Calculated properties

When monoclinic Li2SbSe3 [C2/m, No. 12] is calculated with r2SCAN meta-GGA, the permittivity at 633 nm (ε1) is 6.7 and the permittivity at 633 nm (ε2) is 5.5.

We ran r2SCAN meta-GGA on Rh4AsP [R-3m] and found that its nearest neighbours (Rh–P) is 2.36 Å and its nearest neighbours (Rh–As) is 2.45 Å.